Simulation summary

- β-Ga2O3 (C2/m), Fe on Ga's site next to Ge on Ga's site, charge +1, spin 5/2, on the Ga site with 4 O at a mean 1.84 Å and the Ga site with 6 O at a mean 2.00 Å, about C1 symmetry, nucleus: Fe with 6 O at 1.93 to 2.22 Å, part of the defect and with the most spin: DD-PBE0 on HSE06 geometries (remark: transition-metal guests' couplings missed their lab check; the orbital term is left out, and may be large) ⁵⁷Fe Fermi contact coupling -21.0 MHz, anisotropic ⁵⁷Fe hyperfine coupling constant b (A∥ = a + 2b) 0.11 MHz
- wurtzite GaN, Fe_{Ga}–F_{N} pair, charge +1, spin 2, about Cs symmetry, nucleus: Fe with 3 N at 1.94 to 1.95 Å, part of the defect and with the most spin: DD-PBE0 on HSE06 geometries (remark: transition-metal guests' couplings missed their lab check; the orbital term is left out, and may be large) ⁵⁷Fe Fermi contact coupling -16.1 MHz, anisotropic ⁵⁷Fe hyperfine coupling constant b (A∥ = a + 2b) -4.92 MHz